r2SCAN meta-GGA predicts that Mo2RhNi (space group Pmmn) has a DOS within ~0.4 eV of E<sub>F</sub> of 0.690 states/eV per atom. optB88-vdW predicts that NbPtSe3Te (space group P3m1) has a DOS within ~0.4 eV of E<sub>F</sub> of 0.369 states/eV per atom. LAK predicts that Ni3Si (space group Pm-3m) has a DOS within ~0.4 eV of E<sub>F</sub> of 0.643 states/eV per atom. WC predicts that Mo<sub>3</sub>NbTiTa (space group P2/m, No. 10) (superlattice with a 1 + 1 repeat) has a DOS within ~0.4 eV of E<sub>F</sub> of 0.979 states/eV per atom. HSE06 hybrid DFT predicts that TmPdSb (space group F-43m) (remark: doubtful: the run may have ended in a false, metastable or unconverged electronic or spin state) has a DOS within ~0.4 eV of E<sub>F</sub> of 1.535 states/eV per atom, a spin polarisation in the vicinity of the Fermi level of -89.51 % and a maximum atom-resolved spin moment of 1.777 Bohr magnetons. r2SCAN meta-GGA gives GaLa<sub>3</sub>Mg<sub>2</sub> (space group Cmmm, No. 65) a DOS within ~0.4 eV of E<sub>F</sub> of 0.889 states/eV per atom. HSE06 hybrid DFT gives AgPtRh (space group P2/m, No. 10) (superlattice with a 1 + 1 repeat) a DOS within ~0.4 eV of E<sub>F</sub> of 0.825 states/eV per atom, a Voigt–Reuss–Hill shear modulus of 66.06 GPa, an aggregate Young's modulus Y (VRH) of 176.7 GPa, a Poisson's ratio (Voigt–Reuss–Hill average) of 0.337, a v<sub>L</sub> (polycrystal) of 4.274 km/s and a transverse elastic wave velocity in the polycrystal of 2.119 km/s. HSE06 hybrid DFT gives Zr<sub>3</sub>Hf<sub>3</sub>Ge<sub>2</sub>N (space group P31m, No. 157) (superlattice with a 1 + 1 repeat) a DOS within ~0.4 eV of E<sub>F</sub> of 0.575 states/eV per atom. TM predicts that Hf<sub>2</sub>B (space group R-3m, No. 166) has a DOS within ~0.4 eV of E<sub>F</sub> of 0.575 states/eV per atom. mBEEF predicts that ZnNi<sub>4</sub>Ta (space group F-43m, No. 216) has a DOS within ~0.4 eV of E<sub>F</sub> of 0.740 states/eV per atom. mBEEF gives PbInLu<sub>6</sub>C<sub>2</sub> (space group P4/mmm, No. 123) (superlattice with a 1 + 1 repeat) a DOS within ~0.4 eV of E<sub>F</sub> of 0.281 states/eV per atom. r2SCAN meta-GGA gives ScAgCuGa (space group F-43m) a DOS within ~0.4 eV of E<sub>F</sub> of 0.342 states/eV per atom. r2SCAN meta-GGA predicts that NbWC2 (space group Pmm2) (3 + 3 superlattice) has a DOS within ~0.4 eV of E<sub>F</sub> of 0.494 states/eV per atom. Experimentally, Pt3Co (Pm-3m) has an ordered moment of 1.64 μB (L1_2 ordered, for Co, bulk, chemically ordered, polarized neutron scattering). LDA (VWN) gives Pt<sub>3</sub>Co (space group Pm-3m, No. 221) a DOS within ~0.4 eV of E<sub>F</sub> of 1.370 states/eV per atom, a spin polarisation in the vicinity of the Fermi level of -41.37 % and a maximum atom-resolved spin moment of 1.866 Bohr magnetons. MS0 predicts that CoFeTa<sub>2</sub>Zr<sub>2</sub> (space group P422, No. 89) (superlattice with a 2 + 2 repeat) has a DOS within ~0.4 eV of E<sub>F</sub> of 1.054 states/eV per atom. DFT (PBEsol) gives LuY (space group P-6m2, No. 187) (superlattice with a 3 + 3 repeat) a DOS within ~0.4 eV of E<sub>F</sub> of 1.554 states/eV per atom.